Simulation summary

## GeSe, ultrathin sheet, fixed GeS cell
HSEsol results
electron affinity: 3.37 eV

## SnS2, ultrathin sheet, ε_biax = +1% in plane
PBE+D3 results
electron affinity: 5.26 eV

## SnGeSb4Te8, ultrathin sheet, in-plane uniaxial ε = +1.6%, ⊥ shortest lattice translation
hybrid DFT (HSE06) results
remark: doubtful: the step to a band edge, which was taken from another method's bands, may not hold here
electron affinity: 5.11 eV

## Ge2SSe, ultrathin sheet
HSE06@PBE results
electron affinity: 3.08 eV